DFT results

According to PBE, Zn₂AlCr₃S₈ (R3̄m) has a volume of 18.1 Å³/atom.